Simulation summary

PET-OMat-S (machine-learned potential) gives Pd5Te2 (C2/m) a lowest Γ-point phonon frequency excluding acoustic modes (imaginary reported as negative) of -32.95 cm^-1.

DFT (PBEsol) predicts that RbBr2Cl (Cm) has a lowest Γ-point phonon frequency excluding acoustic modes (imaginary reported as negative) of 33.33 cm^-1.